The reaction Si(SiH3)4(g) → Si(SiH3)3* + SiH3* (dissociative adsorption; the two halves go to facing atoms of two dimer rows) at whichever two nearby dimer atoms give the lowest path (bare Si and bare Si) on clean silicon (001) surface with a 2×1 reconstruction (surface cell area 2.36 nm²) was studied in r2SCAN+rVV10 (remark: other bonds change too; the saddle covers only part of the step; the saddle may be that of another motion), where its Si-Si distance at the transition state (a bond that the reaction forms, shorter of two) equals 4.08 Å, its Si-Si distance at the transition state (a bond that the reaction forms, longer of two) equals 4.53 Å, its TS bond length of the Si–Si bond that is cleaved equals 2.32 Å and its lower bound on the imaginary frequency of the transition state equals 84 cm^-1.

Within PBE0-D3(BJ) on r2SCAN+rVV10 geometries, the reaction B-N + H2S → B-SH + H-N of one molecule with one B-N bond in a-BN with sp² hybridization (one bond chosen as representative, 1.42 Å long, coordination 3 N at the attacked B and 3 B at the leaving N, angles to the bond at that N 102° and 115°) (remark: not checked against measurements; the glass is a bond-switching model) is found to have an initial-state energy (molecule next to the bond) referenced to the free gas and the bare glass of -0.06 eV.

Within harmonic transition-state theory on optB88-vdW//rev-vdW-DF2, the reaction SiHOC(CH3)(CHC(CH3)(O))* → acac* + SiH* on Pt(111) (acac: acetylacetonate) (remark: the same calculation in rev-vdW-DF2 missed its lab check on barriers) is found to have a log10 kf(200 °C) in s⁻¹ of 3.8, a log10 kf(300 °C) in s⁻¹ of 5.6, a log10 kf(400 °C) in s⁻¹ of 6.8 and a log10 of the reverse rate constant in s⁻¹ at 300 °C, per site at unit coverages of 12.0.

The carbon-germanium pair (C_Al–Ge_Al) in α-aluminum oxide (defect charge of 0) was studied in r²SCAN, where its O Bader charge averaged over 3 atoms of the type with the lower signed value among 2 types 1.9 Å from the defect center equals -1.53 e, its average Bader charge of 3 O atoms 1.9 Å from the defect center (higher-valued of 2 types at that distance) equals -1.40 e, its net atomic charge from Bader analysis for one Al atom 2.6 Å from the center of the defect equals 2.52 e, its avg. Bader charge (3 O sites, 3.6 Å from defect center) equals -1.56 e, its net atomic charge from Bader analysis for one Al atom 3.9 Å from the center of the defect equals 2.51 e and its avg. Bader charge (3 O sites, 3.9 Å from defect center) equals -1.68 e.

Within r²SCAN, an interstitial oxygen atom (O_i) in PtAl2 (platinum dialuminide) [Fm-3m, cubic] (metastable site, O coordinated by 3 Al, Pt host atoms relaxed off their lattice sites, 1.15 Å from nearest ideal Pt site) is found to have a shortest oxygen-aluminum distance of 1.84 Å.

A Zn atom (bonded to 3 O and 1 H; to 4 O without the defect; 2.10 Å from the defect) at an O vacancy holding one H (charge +1; as H on metal; the missing O was bonded to 1 Ga and 3 Zn; nearest metals Ga at 1.9 Å, Zn at 2.1 Å, Zn at 2.7 Å, Ga at 2.8 Å and Zn at 3.1 Å) in gallium zinc oxide (amorphous, 1 Ga per 1 Zn) was studied in r²SCAN (remark: not checked against measurements; a learned potential made the glass; without the cell's charged background, about 0.2 eV higher per unit of positive charge; with the core hole its sign may differ), where its initial-state chemical shift of the Zn 1s binding energy from its mean in the defect-free film equals 0.71 eV and its Zn 1s binding energy shift in the initial-state approximation, relative to the same atom without the defect equals 0.68 eV.

the aqueous equilibrium [Fe(C3H2O4)2(H2O)2]⁻ + C3H2O4²⁻ ⇌ [Fe(C3H2O4)3]³⁻ + 2 H2O (ligand, in any protonation state: malonate) was studied in ωB97M-V/SMD//B3LYP-D4 with 12 explicit outer waters (remark: this method missed its lab check; the method's mean absolute error on like measurements is 2.5 log units), where its common logarithm of the equilibrium binding constant at 25 °C equals 0.6 and its standard molar Gibbs energy of reaction at 25 °C equals -3.4 kJ/mol.

An O atom (bonded to 2 In and 2 Zn; 2.98 Å from the defect) at interstitial H (charge -1; as a hydroxyl; nearest metals Zn at 2.4 Å, In at 2.6 Å, In at 2.7 Å, Zn at 2.8 Å and In at 2.9 Å) in indium zinc oxide (amorphous, 2 In per 1 Zn) was studied in LAK on r2SCAN geometries (remark: such values missed their lab check; a learned potential made the glass; it may ionize in a larger cell; metals trap two of the electrons, and in HSE06 such forms are almost never as stable as charge +1; includes a lasting rearrangement of the glass), where its nuclear quadrupole coupling constant C_Q of ¹⁷O equals 1.48 MHz.

An O atom (bonded to 1 In and 2 Ga; 3.35 Å from the defect) at an O vacancy (charge +2; the missing O was bonded to 3 Ga; nearest metals Ga at 1.6 Å, Ga at 2.0 Å, Ga at 2.1 Å, In at 2.9 Å and Ga at 3.6 Å) in indium gallium oxide (amorphous, 1 In per 5 Ga) was studied in r²SCAN (remark: not checked against measurements; a learned potential made the glass; without the cell's charged background, about 0.2 eV higher per unit of positive charge; with the core hole its sign may differ), where its initial-state chemical shift of the O 1s binding energy from its mean in the defect-free film equals -0.57 eV and its O 1s binding energy shift in the initial-state approximation, relative to the same atom without the defect equals -0.30 eV.

Within ωB97X-D3(BJ), the transition state of the gas-phase addition RuOF4 + HBr → Ru(OH)BrF4 (singlet path) (remark: spin-contaminated) is found to have an absolute value of the imaginary frequency of 1319 cm^-1, a Hirshfeld partial charge summed over the first reactant's atoms of -0.10 e and an absolute value of the total spin population summed over the first reactant's atoms of 0.00.

Within r2SCAN on r2SCAN+rVV10 geometries, a surface Si atom (bonded to Si and 4 Ti, and to W of the adsorbate; 0.1 Å below the adsorbate-free surface's top heavy atom) beside reacted WCl5 (split into Cl4W (on Si and Ti) and Cl (on Ti)) on clean (001)-oriented C54 TiSi2 surface (areal coverage of 0.64 per square nanometer) (remark: the thin slab distorts; the surface is metastable, as it has a lower form; other products may be lower) is found to have a Bader charge on Si in the ground state of -0.26 e and a Bader charge of Si with the core hole (hole charge included) of -0.99 e.

Within DD-PBE0 on HSE06 geometries, a substitutional tungsten impurity at the hafnium site (W_Hf) in HfO2 (hafnia) [Pca21, orthorhombic] (charge -3, spin 1/2, about C1 symmetry, nucleus: Hf with 7 O at 2.05 to 2.25 Å, 3.62 Å from the atom with the most spin) (remark: the electron may be partly the host's own) is found to have a spin-up minus spin-down electron count in the atom's Voronoi cell of 0.007 electrons.

Fe migration by the vacancy mechanism in TaN [P-62m] (on Ta's site, paired with a vacancy of Ta) was studied in RPBE on r2SCAN geometries (remark: not checked against measurements; activation energies built on it missed their lab check), where its migration barrier Em (∥ [001]) equals 3.43 eV, its in-plane (001) migration barrier, upper bound equals 4.02 eV, its upper bound on the 3D migration barrier equals 4.45 eV and its E_saddle,max (solute hops) − E_min (solute–vacancy pair) equals 2.50 eV.

A Zn atom (bonded to 4 O; 3.31 Å from the defect) at an O vacancy with one H 4.0 Å away (charge -1; as H on metal; the missing O was bonded to 1 In, 1 Ga and 1 Zn; the metals nearest to the vacant site are Ga at 1.4 Å, In at 1.7 Å, Zn at 2.2 Å, Zn at 3.3 Å and In at 3.5 Å) in InGaZnO4 in the amorphous phase was studied in HSE06 on r2SCAN geometries (remark: such values missed their lab check; a learned potential made the glass; metals trap two of the electrons, and in HSE06 such forms are almost never as stable as charge +1), where its electric quadrupole interaction constant C_Q(⁶⁷Zn) equals 17.6 MHz.

The band of the symmetric C-H stretch of CH3 bonded to N (5 modes per cell) at the reacting site after the step Hf(NMe2)4 → Hf(NMe2)3* + NMe2* on bare (111)-oriented Ir (1.0 nm² supercell) was studied in r2SCAN+rVV10 (remark: the product may have lower forms), where its average bond length for the stretching mode equals 1.102 Å and its bond-projected interatomic force constant in Cartesian coordinates equals 27.2 eV/Å².

Within r²SCAN, a Ga atom (bonded to 5 O; 2.76 Å from the defect) at an O vacancy holding two H (charge +2; as one H on metal and a hydroxyl; the missing O was bonded to 1 In and 2 Ga; nearest metals Ga at 1.9 Å, In at 1.9 Å, Ga at 3.1 Å, Ga at 3.2 Å and Ga at 3.6 Å) in amorphous indium gallium zinc oxide with an atomic ratio of In:Ga:Zn = 2:3:1 (remark: such values missed their lab check; a learned potential made the glass; includes a lasting rearrangement of the glass) is found to have a ⁷¹Ga quadrupolar coupling constant C_Q of -17.8 MHz and a η (EFG) of 0.43.

Within CCSD(T)//ωB97X-D3(BJ), the gas-phase proton-transfer reaction TiBr4 + PH3 → Ti(PH2)Br3 + HBr (remark: the same calculation in ωB97M-V missed its lab check on transition metals' reaction enthalpies) is found to have an enthalpy change from reactants to products at 298 K of 120.8 kJ/mol.

the second reaction intermediate (IM2) in the aqueous-phase In–As scission of the InAs model cluster In(OH)2(H2O)-AsH2 by HF (1 further explicit water, etchant at 1 mol/L, a path on which the metal first binds the new group; at this point: with the bond whole and a new group other than water on the metal) was studied in B3LYP-D4/C-PCM, where its In(central)–As(leaving) bond length equals 2.674 Å, its In–F bond distance (new bond) equals 2.102 Å and its entering group–reaction centre–leaving group bond angle equals 95 degrees.

Within r²SCAN, the zirconium-hydrogen pair (Zr_Al–H_i) in 2H-aluminum nitride (charge -1, Cs symmetry, local vibrational mode: the highest of 3, mainly a stretch of Zr-H) is found to have an ω_harm of 1877 cm^-1 and a harmonic frequency with the defect's H replaced by D of 1337 cm^-1.

interstitial La in amorphous SnO2 (EF = E_CBM − Eg/2) was studied in DD-PBE0 on r2SCAN geometries (remark: not checked against measurements; a learned potential made the glass), where its most stable charge state equals 3 e.

Within r2SCAN ΔSCF on r2SCAN+rVV10 geometries, an F atom (in F5Mo; bonded to Mo, and to 2 La of the surface; F-Mo 2.07 Å, F-surface La 2.70 to 2.71 Å) of reacted MoF6 (split into F5MoO (with O from the slab, on La) and F (on La)) on unfunctionalized (0001) face of hexagonal La2O3 (areal coverage of 0.83 per square nanometer) (remark: not checked against measurements; other products may be lower; a little less sure, as it converged slowly) is found to have an EB(F 1s) − EB(F 1s, F bonded to Mo in MoF6 gas) of -3.47 eV and an electronic relaxation part of the fluorine 1s XPS shift, referenced to F attached to Mo in MoF6 vapour of -1.02 eV.

Within DD-r2SCAN, the aluminum-hydrogen pair (Al_Si–H_i) in beta-silicon nitride (μ_tot(q = -1) = 1 μB, μ_tot(q = -2) = 0 μB) (remark: one charge is never the lowest (negative U); it has rearranged away from the named sites; the pair isn't bound at some charges; one vibration describes it poorly; such values missed their lab check) is found to have a Huang-Rhys parameter for charge state -1, from the relaxed geometry of charge state -2 of 39, an energy of the effective phonon mode at charge -1, 1D configuration coordinate for the -1/-2 transition of 55 meV, a Huang-Rhys parameter for charge state -2, from the relaxed geometry of charge state -1 of 16, an energy of the effective phonon mode at charge -2, 1D configuration coordinate for the -1/-2 transition of 103 meV, a free-to-bound emission linewidth at 0 K (electron capture in charge state -1) of 0.47 eV and a FWHM at 0 K of the luminescence from hole capture by a centre of charge -2 of 0.64 eV.

Within HSE06, Nb on Bi's site in rhombohedral Bi2Te3 [R-3m] (remark: spin-orbit coupling matters here, and is left out; less sure for a partly filled d or f shell; a charge may not be stable; this method missed its lab check) is found to have a charge-state transition level (1+/2+) referenced to the VBM of 0.24 eV, a charge-state transition level (1+/2+) under the CBM of 0.62 eV, a charge-state transition level (0/1+) referenced to the VBM of 0.40 eV, a charge-state transition level (0/1+) under the CBM of 0.47 eV, a charge-state transition level (1-/0) referenced to the VBM of 0.81 eV and a charge-state transition level (1-/0) under the CBM of 0.05 eV.

Vacancy-mediated migration of cadmium in AlTi2C [P63/mmc, hexagonal] (substitutional on the Al site, paired with V_Al) was studied in RPBE on r2SCAN geometries (remark: not checked against measurements; activation energies built on it missed their lab check), where its in-plane migration barrier, (001) plane equals 0.80 eV and its E_saddle,max (solute hops) − E_min (solute–vacancy pair) equals 0.54 eV.

Within r2SCAN+rVV10, the reaction 2 N (adatoms) → N2(g) (desorption of a group V dimer) at two adatoms in neighbouring hollows (bare N and bare N) on clean GaN(0001) with N adatoms, strained by −3.0% in its plane (not counting the cost of moving one adatom there from the 2×2 pattern, 0.99 nm² cell) is found to have a zero-point energy correction to the reaction energy to the separated products of -0.06 eV.

Within r2SCAN with HSE06 band edges, a substitutional selenium impurity at the oxygen site (Se_O) in rhombohedral BTO (dopant-favourable growth limit, (Δμ_Se, Δμ_O) = (-0.09, -2.23) eV with respect to the elements) (remark: not checked against measurements) is found to have an E_f(q = +4, EF = E_VBM) of -2.14 eV, an E_f(q = +3, EF = E_VBM) of -0.55 eV, an E_f(q = +2, EF = E_VBM) of 0.43 eV, an E_f(q = +1, EF = E_VBM) of 2.15 eV, an E_f(q = 0, EF = E_VBM) of 3.58 eV and a midgap formation energy of 3.58 eV.

A substitutional sulfur impurity at the silicon site (S_Si) in 4H-silicon carbide (polytype: 4H, site: Si (k), charge: -1, electron spin: 1/2, symmetry: ~Cs) was studied in HSE06, where its total carbon spin population equals 0.66 electrons, its total sulfur spin population equals 0.14 electrons and its total silicon spin population equals 0.20 electrons.

Within HSE06+D3(BJ)//r2SCAN+rVV10, Rh4 cluster adsorbed on the clean (001) surface of monoclinic WO3 (non-reacted adsorption configuration) (remark: the same calculation in r2SCAN+rVV10 missed its lab check; the program warned about an electronic state) is found to have an energy of the heaped or upright form relative to the flat-lying form of -0.34 eV.

Al(CH3)3* → Al(CH3)2* + CH3* on F-precovered (11.9 nm⁻²) Al/Rh-terminated RhAl(110) (1.01 nm² surface supercell) was studied in RPBE//rev-vdW-DF2 (remark: the surface itself rearranges; the layer rearranges into a lower form than its reference; an adsorbed state may be short-lived; it may split as it lands; the layer has a lower arrangement that the search missed; the saddle has no imaginary mode on a rigid slab; counts from the reactant's rearranged layer; may include a further rebuilding of the surface), where its forward activation barrier from the adsorbed reactant equals 0.00 eV.

Se-doped BP (F-43m, 6.25% of P sites substituted, 2.7×10²¹ cm⁻³) (without spin-orbit coupling, periodic arrangement of neutral dopant atoms, undoped bulk r2SCAN cell dimensions) was studied in TASK on r2SCAN geometries (remark: the same calculation in HSE06 missed its lab check), where its calculated band-gap change ΔEg for jellium electron doping of the pure host to the same carrier concentration equals -0.038 eV, its optical effective mass m*_opt of the dopant-free host with as many extra electrons and a uniform neutralizing background equals 0.416 m₀ and its unscreened Drude plasma energy with the dopants replaced by jellium at the same free-electron density equals 2.98 eV.

Si3Ge (P-4m2) with Pb on 3.12% of the Ge sites (3.8×10²⁰ cm⁻³) (ordered alloy, periodic array of neutral dopants, at the undoped r2SCAN lattice, no spin-orbit coupling) was studied in TASK on r2SCAN geometries (remark: the same calculation in HSE06 missed its lab check), where its calculated doping-induced band gap change between the host-like band edges equals -0.065 eV.

Within DLPNO-CCSD(T)/CBS//B3LYP-D4 plus ωB97M-V/SMD solvation, OH⁻ attack on a Ga(OH)2(H2O)-AsH2 cluster representing GaAs with Ga–As bond rupture in aqueous medium (etchant at 1 mol/L, no additional explicit waters, hydrolysis path) (remark: this method missed its lab check; the change with temperature is unreliable; the metal has fewer neighbors than in many solids, so may react far more easily than its film; the metal may hold too few waters; with so few waters the barrier may be far off; ωB97M-V's barriers on metals are below measured ones) is found to have a lg(k/s⁻¹) per bond from Eyring theory at 80 °C and c(etchant) = 1 mol/L of -2.0.